Simulation summary

compound & symmetry & case & theory & shortest O-Cu distance [Å] \\
\hline
Cu & Fm$\bar{3}$m & Si-O pair (Si on Cu's site and interstitial O), 108-site cell, 1.65 Å separation, no common host neighbours, O with 3 Cu neighbours & r2SCAN meta-GGA & 1.92 \\